[r2SCAN ΔSCF on r2SCAN+rVV10 geometries] clean Ti(0001), O atom (in OH; bonded to H, and to 3 Ti of the surface) of reacted acetic acid (split into C2H3O (on Ti) and OH (on Ti)), coverage 0.84 per nm² (remark: its lab check passed, but had no case like this; other products may be lower): BE(O 1s) relative to the Fermi edge with single-line experimental calibration = 532.82 eV
[PBEsol ΔSCF on r2SCAN+rVV10 geometries] (111) face of TiN with NH filling all positions of the missing next nitrogen layer, O atom (bonded to C and Hf; accepting an H bond from N; one of 4 alike) of intact adsorbed Hf(OMe)4, coverage 1.08 per nm² (remark: its lab check passed, but had no case like this; an idealized termination; the hole is probably overscreened in this small cell): BE(O 1s) relative to the Fermi edge with single-line experimental calibration = 530.79 eV
[r2SCAN ΔSCF on r2SCAN+rVV10 geometries] OH/H-terminated Si(100)-(2×1) (one of each per dimer, all OH on the same side of the dimer row), surface O atom (bonded to H, and to Si of the adsorbate; donating an H bond to O; 0.6 Å above the adsorbate-free surface's top heavy atom) beside reacted SiCl2 (turned into Cl2HOSi (with OH from the slab, on Si)), coverage 0.85 per nm² (remark: its lab check passed, but had no case like this; the surface is metastable, as it has a lower form; other products may be lower): O 1s core ionization energy (relative to the vacuum level of the surface with no adsorbate, calibrated using one experimental peak) = 536.50 eV
[HSE06 ΔSCF on r2SCAN+rVV10 geometries] (0001) face of GaN with three quarters of its outermost gallium atoms bound to OH and the remainder to H2O, surface O atom (bonded to 2 H and Ga; donating 2 H bonds to O; level with the adsorbate-free surface's top heavy atom; one of 2 alike) beside the adsorbed product of the step O-H* + ZnEt2 → O-ZnEt* + C2H6, coverage 0.95 per nm² (remark: its lab check passed, but had no case like this; the slab has an unscreened polarization field; the surface is metastable, as it has a lower form; the slab's own field lowers the top's lines by roughly 0.2 eV against the substrate's; the product may have lower forms): O 1s core ionization energy (relative to the vacuum level of the surface with no adsorbate, calibrated using one experimental peak) = 538.25 eV
[HSE06 ΔSCF on r2SCAN+rVV10 geometries] a-HfO2 (6.7 OH/nm²), surface O atom (bonded to H and Hf, and to Ti of the adsorbate; level with the adsorbate-free surface's top heavy atom; one of 2 alike) beside intact adsorbed TiI4, coverage 0.84 per nm² (remark: its lab check passed, but had no case like this; one small patch, and a learned potential made the glass): O 1s core ionization energy (relative to the vacuum level of the surface with no adsorbate, calibrated using one experimental peak) = 536.25 eV, O 1s core-level shift with respect to the substrate line = 1.90 eV
[PBEsol ΔSCF on r2SCAN+rVV10 geometries] a-Ta2O5 (4.7 OH/nm²), surface O atom (bonded to H and Ta, and to Hf of the adsorbate; level with the adsorbate-free surface's top heavy atom) beside reacted Hf(NMe2)4 (turned into C8H26HfN4 (with H2 from the slab, on O)), coverage 0.79 per nm² (remark: its lab check passed, but had no case like this; one small patch, and a learned potential made the glass; the surface is metastable, as it has a lower form; other products may be lower): O 1s core ionization energy (relative to the vacuum level of the surface with no adsorbate, calibrated using one experimental peak) = 536.91 eV, O 1s core-level shift with respect to the substrate line = 1.57 eV
[r2SCAN ΔSCF on r2SCAN+rVV10 geometries] clean m-ZrO2(-111), surface O atom (bonded to H and 2 Zr; donating an H bond to O; level with the adsorbate-free surface's top heavy atom) beside reacted tBuOH (split into C4H9O (on Zr) and H (on O)), coverage 0.75 per nm² (remark: its lab check passed, but had no case like this; other products may be lower): O 1s core ionization energy (relative to the vacuum level of the surface with no adsorbate, calibrated using one experimental peak) = 536.37 eV, O 1s core-level shift with respect to the substrate line = 1.22 eV, initial-state O 1s chemical shift referenced to the substrate signal = 0.42 eV, final-state contribution to the O 1s core-level shift relative to the substrate peak = 0.80 eV
[r2SCAN ΔSCF on r2SCAN+rVV10 geometries] α-cristobalite SiO2(101) with 4.9 single silanols per nm², surface O atom (bonded to Si, and to B of the adsorbate; 0.3 Å below the adsorbate-free surface's top heavy atom) beside the adsorbed product of the step O-H* + B(OEt)3 → O-B(OEt)2* + EtOH, coverage 0.61 per nm² (remark: its lab check passed, but had no case like this; the product may have lower forms): O 1s core ionization energy (relative to the vacuum level of the surface with no adsorbate, calibrated using one experimental peak) = 538.04 eV, O 1s core-level shift with respect to the substrate line = 0.07 eV, initial-state O 1s chemical shift referenced to the substrate signal = -0.03 eV, final-state contribution to the O 1s core-level shift relative to the substrate peak = 0.10 eV